bixbyite In2O3 [Ia-3, cubic], In-site Cr (Cr_In), charge +2, spin 1/2, on the In site with 6 O at a mean 2.19 Å, about C2 symmetry, nucleus: In with 5 O at 2.14 to 2.17 Å, 3.47 Å from the atom with the most spin, mean of 2 alike | DFT-HSE06 (remark: the isotropic part lacks core polarization) | smallest-magnitude principal component of the indium-115 hyperfine interaction: 37.5 MHz | intermediate-magnitude principal value of the ¹¹⁵In hyperfine tensor: 38.3 MHz | ¹¹⁵In hyperfine A-tensor eigenvalue with the largest absolute value: 41.5 MHz
ZB InP, P-site Ga (Ga_P), charge 0, spin 1, about C3v symmetry, nucleus: In with 3 P at 2.54 to 2.57 Å and 1 Ga at 2.69 Å, 2.69 Å from the atom with the most spin, mean of 3 alike | DFT-HSE06 (remark: the ground state is unsure; the isotropic part lacks core polarization) | smallest-magnitude principal component of the indium-115 hyperfine interaction: 235 MHz | intermediate-magnitude principal value of the ¹¹⁵In hyperfine tensor: 237 MHz | ¹¹⁵In hyperfine A-tensor eigenvalue with the largest absolute value: 376 MHz